Simulation summary

Zr7Ir2B10 [#65] / DFT-r2SCAN / mass density 8.34 g/cc / decomposition energy ΔEd (compound minus competing phases) 42 meV/atom / cohesion energy 7.11 eV atom⁻¹ / DOS at the Fermi level 0.25 per eV per atom
IrZn4C3 [#2] / DFT-r2SCAN / mass density 7.90 g/cc / decomposition energy ΔEd (compound minus competing phases) 96 meV/atom / cohesion energy 4.54 eV atom⁻¹ / DOS at the Fermi level 0.19 per eV per atom
Hf2Os6B [#225] / DFT-r2SCAN / mass density 19.15 g/cc / decomposition energy ΔEd (compound minus competing phases) 155 meV/atom / cohesion energy 7.80 eV atom⁻¹ / DOS at the Fermi level 1.25 per eV per atom
MnFe5 [#216] / DFT-r2SCAN / mass density 7.57 g/cc / decomposition energy ΔEd (compound minus competing phases) 145 meV/atom / cohesion energy 4.28 eV atom⁻¹ / DOS at the Fermi level 0.41 per eV per atom
CaCu2MnTc4O12 [Immm] / r2SCAN+U+rVV10 / mass density 6.29 g/cc / decomposition energy ΔEd (compound minus competing phases) 20 meV/atom
GaTiSbO6 [#14] / r2SCAN+rVV10 / mass density 5.95 g/cc / decomposition energy ΔEd (compound minus competing phases) 10 meV/atom / cohesion energy 5.46 eV atom⁻¹
K6MnGa3O8(OH)4F2 [#1] / DFT-r2SCAN / mass density 2.96 g/cc / decomposition energy ΔEd (compound minus competing phases) 46 meV/atom / cohesion energy 4.05 eV atom⁻¹
Ba2Rh5B4 [#69] / DFT-r2SCAN / mass density 8.35 g/cc / decomposition energy ΔEd (compound minus competing phases) 6 meV/atom / cohesion energy 5.63 eV atom⁻¹ / DOS at the Fermi level 0.44 per eV per atom
BiSbF [#166] / r2SCAN+rVV10 / mass density 7.48 g/cc / decomposition energy ΔEd (compound minus competing phases) 295 meV/atom / cohesion energy 2.97 eV atom⁻¹ / DOS at the Fermi level 0.13 per eV per atom
CoZn [#187] / DFT-r2SCAN / mass density 8.55 g/cc / cohesion energy 3.06 eV atom⁻¹ / DOS at the Fermi level 0.586 per eV per atom
Bi4TeS5 [#62] / r2SCAN+rVV10 / mass density 6.85 g/cc / decomposition energy ΔEd (compound minus competing phases) 42 meV/atom / cohesion energy 3.19 eV atom⁻¹
WMo2N [#12] / DFT-r2SCAN / mass density 12.53 g/cc / decomposition energy ΔEd (compound minus competing phases) 98 meV/atom / cohesion energy 6.18 eV atom⁻¹ / DOS at the Fermi level 0.50 per eV per atom
CoSn [#129] / DFT-r2SCAN / mass density 7.89 g/cc / cohesion energy 3.67 eV atom⁻¹ / DOS at the Fermi level 0.524 per eV per atom
CrF3 (chromium(III) fluoride) [#182] / r2SCAN+U+rVV10 / mass density 4.18 g/cc [experiment: CrF3 (R-3c): density = 3.78 g/cm³ (specific gravity, anhydrous)]
BeMn8SiB10O24Te2 [#81] / r2SCAN+U / mass density 3.96 g/cc / decomposition energy ΔEd (compound minus competing phases) 26 meV/atom
ScCr2As2 [#62] / r2SCAN+rVV10 / mass density 5.66 g/cc / decomposition energy ΔEd (compound minus competing phases) 133 meV/atom / cohesion energy 4.24 eV atom⁻¹ / DOS at the Fermi level 0.17 per eV per atom
CrTi2O7 [#2] / r2SCAN+rVV10 / mass density 3.52 g/cc / cohesion energy 6.01 eV atom⁻¹
Fe8Rh3Pd [#129] / DFT-r2SCAN / mass density 9.24 g/cc / decomposition energy ΔEd (compound minus competing phases) 7 meV/atom / cohesion energy 4.98 eV atom⁻¹ / DOS at the Fermi level 0.47 per eV per atom
NbAuSn2 [Amm2] / DFT-r2SCAN / mass density 10.30 g/cc / decomposition energy ΔEd (compound minus competing phases) 79 meV/atom / cohesion energy 4.17 eV atom⁻¹ / DOS at the Fermi level 0.63 per eV per atom
NiWSiO6 [#2] / r2SCAN+U / mass density 5.88 g/cc / decomposition energy ΔEd (compound minus competing phases) 70 meV/atom
MnP-type iridium monosilicide [#62] / DFT-r2SCAN / mass density 12.95 g/cc / cohesion energy 6.63 eV atom⁻¹ / DOS at the Fermi level 0.347 per eV per atom [experiment: density = 13.1 g/cm³]
Mn5Ga3 [#123] / DFT-r2SCAN / mass density 7.16 g/cc / cohesion energy 3.27 eV atom⁻¹ / DOS at the Fermi level 0.57 per eV per atom
Tl2S (thallium(I) sulfide) [#164] / r2SCAN+rVV10 / mass density 8.13 g/cc / decomposition energy ΔEd (compound minus competing phases) 18 meV/atom / cohesion energy 3.00 eV atom⁻¹ / DOS at the Fermi level 0.06 per eV per atom [experiment: Tl2S (R-3): cohesive energy = 2.52 eV per atom (heats of formation); Tl2S (carlinite, R-3): density = 8.1 g/cm³ (directly measured on natural mineral grains)]
FeO3 [#204] / DFT-r2SCAN / mass density 4.39 g/cc / decomposition energy ΔEd (compound minus competing phases) 486 meV/atom / cohesion energy 3.88 eV atom⁻¹